Computed values

1L-ZrS3/Pt(100) was studied in r²SCAN+rVV10 (remark: the sheet didn't stay whole), where its unrelaxed work of separation equals 2.49 J/m², its spacing equals 2.07 Å, its work function of the contact equals 5.79 eV and its change of vacuum level on adding the sheet equals -0.790 eV. Within r²SCAN+rVV10, the CaSnF6(01-12)/WSe2(0001) interface is found to have a work of separation of 0.257 J/m², a shortest distance across of 3.04 Å and an interface dipole of 0.0714 eV. Within r²SCAN+rVV10, the LaRh(111)/Si2CN4(100) interface is found to have a shortest distance across of 2.31 Å and an interface dipole of -1.72 eV. Within r²SCAN+rVV10, the Ti(0001)/BaCu2O2(100) interface (remark: this method failed a lab check: work of separation) is found to have a work of separation of 2.89 J/m².